nickel manganese oxide (Ni2Mn3O8) (space group Pmn21, no. 31) by HSE06 hybrid DFT (remark: with a line 100% as strong at 481 cm⁻¹) -> ν (strongest IR line, HSE06) 466 cm⁻¹